Simulation summary

orthorhombic Ca3Cu4 (Cmcm, no. 63) by r2SCAN (remark: metallic, and in good metals electrons carry most of the heat) → Pugh's ratio B/G 2.39, longitudinal sound velocity 4.34 km s⁻¹, speed of sound (transverse waves) 2.25 km s⁻¹, average sound velocity 2.52 km s⁻¹, Debye temperature 272 K, minimum phonon thermal conductivity 0.65 W/mK
rhombohedral Pd3Pt2Cu6 (R-3m, no. 166) by r2SCAN → unscreened plasma energy of the conduction electrons 6.35 eV, lowest bare plasma energy over all polarisations 4.59 eV, LSPR quality factor −ε′/ε″ (λ = 633 nm) 0.75, percentage of solar radiation absorbed by an opaque slab 28 %, fraction of daylight transmitted by a 10-nm-thick film 27 %, width of the energy range where the principal components of Re ε differ in sign 0.00 eV
orthorhombic Cr2NiB2 (Immm, no. 71) by r2SCAN shifted to the HSE06 gap → calculated absorption edge offset above Eg 0.40 eV, photon energy at which the direct absorption coefficient reaches 10 μm⁻¹ 1.21 eV, α at 589 nm (direct transitions only) 96 per μm, η_max of an ideal 0.5 μm thick solar cell (direct transitions only) 18.2 %
Mg6Rh2Pd (P-3m1) by r2SCAN → average Bader volume of Mg 6.4 Å^3, average Bader volume of Rh 41.9 Å^3, average Bader volume of Pd 28.0 Å^3
triclinic Sn(PO4)(OH) (P-1, no. 2) by r2SCAN → average volume per atom 11.6 Å³/atom
tetragonal Cs2Th(AsO4)2 (I4_1/amd, no. 141) by r2SCAN → bulk modulus 70 GPa
monoclinic In3Ga2 (C2/c, no. 15) by r2SCAN → real part of the dielectric constant at a wavelength of 633 nm -36, Im(ε) at 633 nm 27
monoclinic Rb4Ba2SnP4 (Cc, no. 9) by r2SCAN+rVV10 → mn* at 10° to the bc-plane normal 0.27 m_e, electron effective mass along b 0.31 m_e, effective electron mass at 10° to the c direction 0.38 m_e
monoclinic Ag3US4 (P2/c, no. 13) by r2SCAN → mh* at 3° from [101] 0.36 m_e, b-axis hole effective mass 0.41 m_e, mh* at 5° from [10−1] 19 m_e
orthorhombic Ti6MnIr5 (Cmmm, no. 65) by r2SCAN → average volume per atom 14.6 Å³/atom
tetragonal Ca2Pt3CuAl4 (P-4m2, no. 115) by r2SCAN → real part of the dielectric constant at a wavelength of 633 nm -14, Im(ε) at 633 nm 12
monoclinic Ca3YZr2As6 (C2/m, no. 12) by r2SCAN → elastic stiffness C11 127 GPa, elastic stiffness C12 37.9 GPa, elastic stiffness C13 49.8 GPa, elastic stiffness C22 127 GPa, elastic stiffness C23 50.2 GPa, elastic stiffness C33 112 GPa
orthorhombic Fe3Ni2Pd (Cmmm, no. 65) by r2SCAN → elastic stiffness C44 107 GPa, elastic stiffness C55 107 GPa, elastic stiffness C66 135 GPa
rhombohedral SrPuBr4 (R-3m, no. 166) by r2SCAN+rVV10 shifted to the HSE06 gap → calculated absorption edge offset above Eg 0.04 eV, photon energy at which the direct absorption coefficient reaches 10 μm⁻¹ 1.98 eV, α at 589 nm (direct transitions only) 15 per μm, η_max of an ideal 0.5 μm thick solar cell (direct transitions only) 30.4 %
orthorhombic Sr3Ga5 (Cmcm, no. 63) by r2SCAN → E_f -0.54 eV atom⁻¹
orthorhombic SrGa2Sn (Pnma, no. 62) by r2SCAN → strontium 4d density of states at the Fermi energy per eV per strontium atom 0.23, gallium 4s density of states at the Fermi energy per eV per gallium atom 0.037, gallium 4p density of states at the Fermi energy per eV per gallium atom 0.20, tin 5s density of states at the Fermi energy per eV per tin atom 0.075, tin 5p density of states at the Fermi energy per eV per tin atom 0.18